{"compound": "β-Si3N4(0001) with surface group densities of 6.0 nm⁻² (OH) and 6.0 nm⁻² (NH)", "system": "butanethiol adsorbed, supercell area of 1.50 nm²", "method": "r²SCAN+rVV10", "remark": "the slab has a lower form", "closest approach of the molecule's S to any surface H atom [Å]": 2.36, "net QTAIM (Bader) charge of the adsorbed species [e]": 0.05}